DFT results

YW3B4 (Pmm2) / DFT-r2SCAN / volume: 11.8 Å³ per atom
orthorhombic IrCa$_5$ (Pnma) / DFT-r2SCAN / mean Bader basin volume (Ca): 27.5 Å³ / mean Bader basin volume (Ir): 66.6 Å³
monoclinic V$_2$CuCaBa$_2$F$_{14}$ (C2/c) / r2SCAN+U / magnetic moment: 0.15 μB per atom
orthorhombic PtNaRbS$_2$ (Cmc2$_1$) / r2SCAN + SOC / r2SCAN gap with the coupling: 1.45 eV
orthorhombic AlAgTi (Imma) / DFT-r2SCAN / plasma frequency: 3.75 eV / rms Fermi velocity: 4.37 ×10⁵ m/s / resistivity times mean free path: 16.1 ×10⁻¹⁶ Ω m² / lowest plasma frequency: 3.60 eV / highest plasma frequency: 4.00 eV / resistivity times mean free path along best axis: 14.1 ×10⁻¹⁶ Ω m²
Tl2CdMoF6 (Fm-3m) / r2SCAN+U / magnetisation: 0.21 T / spin polarisation at Fermi level: -7 %
cubic AlOsNbMg (F$\bar{4}$3m) / DFT-r2SCAN / electron density of states mass: 0.68 m_e / effective density of conduction states at 300 K: 1.4e+19 per cm³ / distance to the next conduction band: 1.31 eV / hole mass: 0.53 m_e / hole density of states mass: 2.5 m_e / effective density of valence states at 300 K: 9.8e+19 per cm³
hexagonal ZrO / DFT-r2SCAN / mean Bader basin volume (Zr): 15.2 Å³ / mean Bader basin volume (O): 10.5 Å³